r2SCAN+U gives MgMn2Fe3O8 in Cm a formation energy of -2.0 eV/atom. DFT (r2SCAN) predicts that trigonal GaCo3Mn2 in P-3m1, No. 164 has a formation energy of -0.2 eV/atom. r2SCANh gives tetragonal CaLi2As2 in I4/mmm, No. 139 a formation energy of -1.0 eV/atom. DFT (r2SCAN) predicts that Ru2VGe in Fm-3m has a formation energy of -0.4 eV/atom.